Computed values

Ir(C2H4)/IrAl(110) adsorption system (Al/Ir-terminated, 5.9 AlCl/nm² preadsorbed), 1.02 nm² cell by RPBE//rev-vdW-DF2 (remark: the same calculation in rev-vdW-DF2 missed its lab check on clean surfaces) -> ΔEf (vs. Ir(s), CH4(g), H2(g)) 1.35 eV, adsorption energy penalty vs. the clean surface (positive = weaker binding) -1.19 eV
B4 ZnO, Vac_O–S_O, charge +1, spin 1/2, about Cs symmetry, nucleus: O with 4 Zn at 1.93 to 2.00 Å, 3.71 Å from the atom with the most spin, mean of 2 alike by PBEsol on HSE06 geometries (remark: this charge is never the stable one) -> isotropic hyperfine parameter a for ¹⁷O -11.0 MHz, ¹⁷O dipolar hyperfine coupling T (A∥ = a_iso + 2T) -3.21 MHz, ¹⁷O quadrupolar coupling constant CQ -0.87 MHz, Voronoi spin population of the atom 0.022 electrons
a free-standing (100) film of 8 cation layers cut from rock salt (Fm-3m) GaN, 2×2 cell, with 3 H2O taken up on each face per 36 Å² cell by one-shot HSE06 on r2SCAN+rVV10 orbitals and geometries (remark: not checked against measurements; it may have no barrier to the lower form; only metastable) -> energy with respect to bulk wurtzite (P63mc) and gas-phase H2O at 0 K 831.2 meV per cation
amorphous InGaO_x (In/Ga = 1/1), In atom (bonded to 5 O; 3.39 Å from the defect) at an O vacancy with one H 3.0 Å away (charge +1; as H on metal; the missing O was bonded to 2 In and 2 Ga; the metals nearest to the vacant site are In at 2.2 Å, Ga at 2.4 Å, Ga at 2.4 Å, In at 2.8 Å and Ga at 3.4 Å) by DFT (r2SCAN) (remark: not checked against measurements; a learned potential made the glass; without the cell's charged background, about 0.2 eV higher per unit of positive charge; with the core hole its sign may differ) -> initial-state In 1s core-level shift (CLS) from the mean In binding energy in the defect-free film 0.03 eV, In 1s binding energy shift without final-state effects, relative to the same atom in the absence of the defect -0.12 eV
Ni(111) with 4.8×10¹⁴ Cl/cm² on its terrace, etch step *NiCl + *Cl → NiCl2(g) (the Ni is an adatom, and takes Cl from the terrace), 0.83 nm² cell by RPBE//r2SCAN+rVV10 (remark: not checked against measurements; the open-shell product is less sure) -> ΔE_des of the gaseous product 1.27 eV, desorption energy of the gas-phase product from its most stable adsorbed configuration found 1.52 eV
V_Si near the interface of Al2O3 on the 4H polytype of SiC, (0001) face, 5.9 Å into the 4H-SiC from interface 1, the Si face, (0001), of 4H-SiC against Al2O3, at a site bonded to 4 C, Fermi level at the VBM of 4H-SiC, against Si by hybrid DFT (HSE06) (remark: one site in one model; not checked against measurements) -> defect formation energy in charge state -1 9.53 eV, defect formation energy in charge state -2 11.94 eV, defect formation energy in charge state -3 14.65 eV, defect formation energy in charge state -4 17.82 eV
wurtzite-type AlN with calcium substituted on 8.33% and zirconium on 8.33% of the cation sites, (0001) film at -3% biaxial strain, one quasi-random Al40Ca4Zr4N48 cell, uniform polarization reversal through the layered hexagonal structure by DFT (r2SCAN) (remark: not checked against measurements) -> polarization switching barrier 576.1 meV per formula unit, E_reversed − E_initial (dopants fixed in place) 18.8 meV per formula unit, ½ΔP on switching, c-axis component 138.0 μC/cm²
amorphous InGaZnO4 (cooled at 3 K/ps), O atom (bonded to 2 In, 1 Ga and 1 Zn; to 1 In, 1 Ga and 1 Zn without the defect; 3.95 Å from the defect) at an O vacancy (charge +2; the missing O was bonded to 2 In and 1 Ga; nearest metals Ga at 2.3 Å, In at 2.5 Å, Zn at 2.6 Å, In at 2.9 Å and Zn at 3.2 Å) by HSE06 on r2SCAN geometries (remark: such values missed their lab check; a learned potential made the glass; includes a lasting rearrangement of the glass) -> ¹⁷O C_Q -2.20 MHz
a-Al2O3 on a-InGaZnO4, In atom (bonded to 5 O at 2.11 to 2.41 Å and 1 Cl at 2.58 Å; bonded to the added Cl; 0.4 Å into the amorphous Al2O3 from the interface) at an O vacancy with added Cl (charge +1; 2.1 Å into the amorphous Al2O3 from the interface) in a stack by r2SCAN ΔSCF on HSE06 geometries (remark: atoms' shifts narrowly missed their lab check; one small model of the interface; includes a wider rearrangement of the stack) -> defect-induced shift in the In 3d binding energy of the same atom 0.74 eV
cubic GaP, Au_Ga defect, in its lowest form at each charge by DFT (r2SCAN) (remark: not checked against measurements) -> principal value of the isotropic elastic dipole tensor, P, for q = -2 and EF = E_VBM (positive = expansive) 1.8 eV
Si–Ge bond cleavage in SiH(GeH3)(OH)-GeH3 (SiGe cluster model) by OH⁻ and N(CH3)4⁺ in aqueous solution, 3 further explicit waters, etchant at 1 mol/L, its parts already together, associative path by ωB97M-V/SMD//B3LYP-D4 (remark: this method missed its lab check; in ωB97M-V/SMD it lies below a neighboring minimum, so is no barrier from that side) -> ΔG(isolated reactants → transition state 2) for cleavage of the Si–Ge bond at 25 °C -5.1 kJ mol⁻¹
alpha-cristobalite SiO2 (101) surface carrying 4.9 × 10¹⁴ single silanols/cm², band of the Si-O stretch of OH bonded to Ru and Si (mixed with the bend of CH bonded to two C and Ru; one mode per cell) at the reacting site after the step O-H* + RuCp2 → O-Ru(C5H5)* + CpH, 1.6 nm² cell by r2SCAN+rVV10 (remark: not checked against measurements; the product may have lower forms) -> IR intensity per cell with the field normal to the surface 66 km/mol
cubic Mo (space group Im-3m, #229), Ru_Mo + O_i defect complex, 108-site supercell, 1.96 Å apart, sharing no host neighbours, O beside 4 Mo by RPBE on rescaled r2SCAN geometries (remark: not checked against measurements; the interaction reaches far, so further shells and periodic images may matter) -> Eb (positive if bound) 0.132 eV
ordered Hf0.5Zr0.5O2 (space group Pc, #7), Vac_Zr–W_Hf, polar orthorhombic phase, Hf and Zr in alternate (001) planes, charge -3, spin 1/2, about C1 symmetry, nucleus: Zr with 7 O at 2.04 to 2.25 Å, 3.47 Å from the atom with the most spin by PBEsol on HSE06 geometries -> Voronoi spin population of the atom 0.007 electrons
interstitial carbon close to the interface of nitridated SiO2 on the polar faces of 4H-SiC, 1.2 Å into the amorphous SiO2 from interface 1, the Si face, (0001), of 4H-SiC against nitrided SiO2, bonded to 1 C + 1 H at charge +2, bonded to 1 C + 1 H + 2 Si at charge -2 by hybrid DFT (HSE06) (remark: one site in one model; the defect moves or rebonds away from this site; not converged with the cell's size; this method missed its lab check) -> (+2/+1) charge transition level above the VBM of 4H-SiC 0.67 eV, energy of the 4H-SiC CBM above the +2/+1 transition level 2.47 eV, (+2/+1) charge transition level above the VBM of amorphous SiO2 3.22 eV, separation between the amorphous SiO2 conduction-band edge and the +2/+1 trap level, EC − Et 4.25 eV
clean (110)-oriented tungsten surface, one impact of a neutral 50 eV Ar atom, incident at 75° from the normal, on a line that passes 1.83 Å from W at the top and 1.43 Å from W at the top, slab at 0 K, depths below the host's highest atom, negative above it by r2SCAN molecular dynamics (remark: one trajectory, not a mean) -> depth z of the projectile 25.9 fs into the simulation -3.23 angstrom, depth z of the projectile 30.1 fs into the simulation -3.07 angstrom, depth z of the projectile 63.9 fs into the simulation -1.93 angstrom, depth z of the projectile 78.6 fs into the simulation -1.80 angstrom, depth z of the projectile 89.9 fs into the simulation -1.98 angstrom, depth z of the projectile 119.6 fs into the simulation -3.02 angstrom